Computed values

According to r2SCAN, Mg₂Ni₂Al (Immm) has an unscreened plasma frequency of 5.96 eV, an RMS Fermi velocity of 6.98 ×10⁵ m/s, a product of resistivity and mean free path of 10.3 ×10⁻¹⁶ Ω m², a min. plasma freq. of 4.56 eV, a ħω_p (max) of 7.31 eV and a best-axis ρλ of 7.11 ×10⁻¹⁶ Ω m².
At the r2SCAN+rVV10 level, Ba₂Sr₄As₃F₂ (I4/mmm) shows an unscreened plasma frequency of 1.92 eV, an RMS Fermi velocity of 4.11 ×10⁵ m/s, a product of resistivity and mean free path of 55.8 ×10⁻¹⁶ Ω m², a min. plasma freq. of 0.32 eV, a ħω_p (max) of 2.34 eV and a best-axis ρλ of 37.6 ×10⁻¹⁶ Ω m².
At the r2SCAN level, ScTiSnC (P63mc) shows an unscreened plasma frequency of 3.61 eV, an RMS Fermi velocity of 5.33 ×10⁵ m/s, a product of resistivity and mean free path of 20.5 ×10⁻¹⁶ Ω m², a min. plasma freq. of 1.18 eV, a ħω_p (max) of 4.34 eV and a best-axis ρλ of 14.3 ×10⁻¹⁶ Ω m².
According to r2SCAN, Ti₆Pt₅Zn (C2/m) has an unscreened plasma frequency of 3.32 eV, an RMS Fermi velocity of 3.17 ×10⁵ m/s, a product of resistivity and mean free path of 15.4 ×10⁻¹⁶ Ω m², a min. plasma freq. of 2.87 eV, a ħω_p (max) of 3.73 eV and a best-axis ρλ of 13.0 ×10⁻¹⁶ Ω m².
According to r2SCAN+rVV10, La₄OsPtBr₂ (P2/m) has an unscreened plasma frequency of 1.95 eV, an RMS Fermi velocity of 3.61 ×10⁵ m/s, a product of resistivity and mean free path of 50.0 ×10⁻¹⁶ Ω m², a min. plasma freq. of 0.81 eV, a ħω_p (max) of 2.49 eV and a best-axis ρλ of 32.4 ×10⁻¹⁶ Ω m².
At the r2SCAN level, YScMg2 (Fm-3m) shows an unscreened plasma frequency of 3.44 eV, an RMS Fermi velocity of 3.64 ×10⁵ m/s, a product of resistivity and mean free path of 16.6 ×10⁻¹⁶ Ω m² and a degree of transport spin polarisation of -6 %.
According to r2SCAN, Ta₄Rh₅ (I4/mmm) has an unscreened plasma frequency of 2.93 eV, an RMS Fermi velocity of 2.53 ×10⁵ m/s, a product of resistivity and mean free path of 16.1 ×10⁻¹⁶ Ω m², a min. plasma freq. of 2.67 eV, a ħω_p (max) of 3.38 eV and a best-axis ρλ of 12.1 ×10⁻¹⁶ Ω m².
At the r2SCAN level, Sc₄RuIr₂Sn (R3̄m) shows an unscreened plasma frequency of 3.54 eV, an RMS Fermi velocity of 5.40 ×10⁵ m/s, a product of resistivity and mean free path of 22.4 ×10⁻¹⁶ Ω m², a min. plasma freq. of 3.50 eV, a ħω_p (max) of 3.55 eV and a best-axis ρλ of 22.1 ×10⁻¹⁶ Ω m².